Calculated properties

When a Zn atom (bonded to 5 O at 2.00 to 2.43 Å) in amorphous InGaZnO4 (cooled at 270 K/ps) (defect-free, quenched sample 6) is calculated with HSE06 on r2SCAN geometries (remark: such values missed their lab check; a learned potential made the glass), the ⁶⁷Zn NMR quadrupolar coupling parameter C_Q is 21.6 MHz. When a Zn atom (bonded to 3 O; to 4 O without the defect; 2.53 Å from the defect) at an O vacancy (charge +2; the missing O was bonded to 1 Ga and 2 Zn; nearest metals Zn at 2.0 Å, Ga at 2.0 Å, Zn at 2.5 Å, Zn at 3.2 Å and Ga at 3.2 Å) in amorphous Ga-Zn oxide (Ga:Zn = 1:5) is calculated with HSE06 on r2SCAN geometries (remark: such values missed their lab check; a learned potential made the glass), the ⁶⁷Zn NMR quadrupolar coupling parameter C_Q is 55.6 MHz. We ran HSE06 on r2SCAN geometries on a Zn atom (bonded to 4 O; 3.19 Å from the defect) at an O vacancy holding one H (charge -1; as H on metal; the missing O was bonded to 1 In, 1 Ga and 1 Zn; nearest metals Zn at 1.8 Å, In at 2.3 Å, Ga at 2.8 Å, Zn at 3.2 Å and Ga at 3.5 Å) in a-InGaZnO (In:Ga:Zn = 1:3:2) (remark: such values missed their lab check; a learned potential made the glass; metals trap two of the electrons, and in HSE06 such forms are almost never as stable as charge +1; includes a lasting rearrangement of the glass) and found that its ⁶⁷Zn NMR quadrupolar coupling parameter C_Q is 17.3 MHz. When a Zn atom (bonded to 4 O; 3.64 Å from the defect) at an O vacancy (charge +2; the missing O was bonded to 1 In and 2 Zn; nearest metals Zn at 2.2 Å, Zn at 2.3 Å, In at 2.4 Å, Zn at 3.1 Å and In at 3.1 Å) in a-InGaZnO (In:Ga:Zn = 2:1:3) is calculated with LAK on r2SCAN geometries (remark: such values missed their lab check; a learned potential made the glass), the ⁶⁷Zn NMR quadrupolar coupling parameter C_Q is 20.4 MHz. When a Zn atom (bonded to 4 O; 3.44 Å from the defect) at interstitial H (charge -1; as H on metal; nearest metals Ga at 1.5 Å, Zn at 2.2 Å, Zn at 2.3 Å, Zn at 2.9 Å and Zn at 3.4 Å) in amorphous GaZnO_x (Ga/Zn = 1/2) is calculated with DFT-r2SCAN (remark: such values missed their lab check; a learned potential made the glass; usually not the lowest form at this charge), the ⁶⁷Zn NMR quadrupolar coupling parameter C_Q is 40.2 MHz and the electric field gradient asymmetry parameter is 0.45. We ran LAK on r2SCAN geometries on a Zn atom (bonded to 4 O; 3.92 Å from the defect) at an O vacancy (charge 0; the missing O was bonded to 1 In, 1 Ga and 2 Zn; nearest metals Zn at 1.6 Å, In at 1.9 Å, Zn at 2.3 Å, Ga at 2.5 Å and Zn at 3.2 Å) in amorphous In-Ga-Zn oxide (In:Ga:Zn = 1:1:2) (remark: such values missed their lab check; a learned potential made the glass; it may ionize in a larger cell; includes a lasting rearrangement of the glass) and found that its ⁶⁷Zn NMR quadrupolar coupling parameter C_Q is -14.1 MHz. We ran r2SCAN with semicore states on a Zn atom (bonded to 4 O at 1.85 to 2.13 Å) in a-InGaZnO (In:Ga:Zn = 1:3:6) (defect-free, quenched sample 3) (remark: such values missed their lab check; a learned potential made the glass; the sign means little, as η is near 1) and found that its ⁶⁷Zn NMR quadrupolar coupling parameter C_Q is 31.5 MHz. When a Zn atom (bonded to 5 O; 3.52 Å from the defect) at interstitial H (charge +1; as a hydroxyl; nearest metals Zn at 2.4 Å, In at 2.5 Å, Ga at 2.5 Å, Ga at 2.5 Å and Zn at 2.6 Å) in a-InGaZnO (In:Ga:Zn = 2:1:2) is calculated with HSE06 on r2SCAN geometries (remark: such values missed their lab check; a learned potential made the glass), the ⁶⁷Zn NMR quadrupolar coupling parameter C_Q is -19.5 MHz. When a Zn atom (bonded to 4 O; 2.42 Å from the defect) at interstitial H (charge +1; as a hydroxyl; nearest metals Zn at 2.2 Å, Ga at 2.4 Å, Zn at 2.4 Å, In at 2.6 Å and In at 2.8 Å) in amorphous In-Ga-Zn oxide (In:Ga:Zn = 2:1:1) is calculated with HSE06 on r2SCAN geometries (remark: such values missed their lab check; a learned potential made the glass; the sign means little, as η is near 1), the ⁶⁷Zn NMR quadrupolar coupling parameter C_Q is -14.3 MHz. We ran LAK on r2SCAN geometries on a Zn atom (bonded to 5 O at 1.94 to 2.41 Å) in amorphous In-Zn oxide (In:Zn = 1:5) (defect-free, quenched sample 2) (remark: such values missed their lab check; a learned potential made the glass; the sign means little, as η is near 1) and found that its ⁶⁷Zn NMR quadrupolar coupling parameter C_Q is 22.9 MHz. When a Zn atom (bonded to 4 O; 2.63 Å from the defect) at interstitial H (charge -1; as a hydroxyl; nearest metals Zn at 2.4 Å, Zn at 2.4 Å, Ga at 2.5 Å, Zn at 2.6 Å and Ga at 2.8 Å) in a-InGaZnO (In:Ga:Zn = 4:2:3) is calculated with LAK on r2SCAN geometries (remark: such values missed their lab check; a learned potential made the glass; it may ionize in a larger cell; metals trap two of the electrons, and in HSE06 such forms are almost never as stable as charge +1), the ⁶⁷Zn NMR quadrupolar coupling parameter C_Q is -25.9 MHz. We ran HSE06 on r2SCAN geometries on a Zn atom (bonded to 4 O; 3.63 Å from the defect) at an O vacancy holding one H (charge +1; as H on metal; the missing O was bonded to 3 In and 1 Zn; nearest metals Zn at 2.0 Å, In at 2.1 Å, In at 2.2 Å, In at 2.7 Å and Zn at 2.8 Å) in amorphous InZnO_x (In/Zn = 1/3) (remark: such values missed their lab check; a learned potential made the glass) and found that its ⁶⁷Zn NMR quadrupolar coupling parameter C_Q is 15.9 MHz.